Crystal	Symmetry	Case	Method	Remark	Elastic stiffness constant C11 [GPa]	Elastic stiffness constant C12 [GPa]	Elastic stiffness constant C13 [GPa]	Elastic stiffness constant C33 [GPa]	Elastic stiffness constant C44 [GPa]
Rh2Pd2SbAs	P4mm	-	PBEsol	doubtful: the cell is unstable against strain in DFT	222.1	135.7	132.4	295.3	-30.30
Rb2Cd2PAs	P3m1	at the lattice parameters of Rb2Ge2PAs	PET-MAD-S 1.6 (machine-learned potential)	-	8.33	23.79	50.78	39.16	3.10
Pt-Pb compound Pt2Pb3	P-3m1	at the lattice parameters of Pt2In3	PET-OMat-S (machine-learned potential)	-	174.9	176.9	161.1	219.9	24.93
gold nickel phosphide AuNiP	P4/nmm	-	PBEsol	doubtful: the cell is unstable against strain in DFT	175.1	128.3	142.4	270.5	-40.32